Simulation summary

CoTe5 [P2/m], pressurized to 1 GPa
functional: GGA-PBEsol
average DOS within approximately ±0.2 eV of the Fermi level: 0.594 states/eV per atom

CrMoW2 [Fm-3m], in the unit cell of V2MoCr
functional: r2SCAN meta-GGA
average DOS within approximately ±0.2 eV of the Fermi level: 0.408 states/eV per atom
average Fermi velocity: 4.308 10⁵ m/s
spin polarization near EF: -5.53 %
highest spin magnetic moment among all atomic sites: 0.197 Bohr magnetons

Ga4BAs5 [I-4m2]
functional: GFN1-xTB (tight binding)
mean atomic volume: 21.6 Å^3/atom

In2YS3 [P-3m1], in the unit cell of YSc2S3
functional: HSE06 hybrid DFT
average DOS within approximately ±0.2 eV of the Fermi level: 0.457 states/eV per atom

GaInZn2Ag4 [Cmmm]
functional: GGA-PBEsol
lowest q = 0 optical phonon frequency ν_opt (minus sign if imaginary): 24.52 1/cm

Ba2ScVO6 [Fm-3m]
functional: DSH
calculated direct gap Eg,dir: 3.499 eV

Co4MoTi5 [P4/mmm], (110)-plane biaxial strain: -0.75%
functional: MACE-MPA-0 (machine-learned potential)
mean atomic volume: 13.6 Å^3/atom

In3Zr6CAs2 [Cm]
functional: optB86b-vdW
remark: doubtful: it includes the strain energy of another functional's geometry
formation energy: -0.66 eV per atom